Calculated properties

HfZnN2 [R-3m] / DFT-PBEsol / lowest optical phonon at the zone centre (negative if imaginary) 57.27 cm⁻¹ / mean electronic relative permittivity 9.183 / long-wavelength refractive index (mean over directions) 3.030 / birefringence (extraordinary less ordinary index) -0.322
Ba4P2FBr [P2/m] / DFT (r2SCAN) / density 4.304 g/cm³ / mean distance to the nearest neighbour 3.178 Å / lattice constant a 7.787 Å / lattice constant b 4.648 Å / lattice constant c 8.040 Å / β of the conventional cell 109.7 °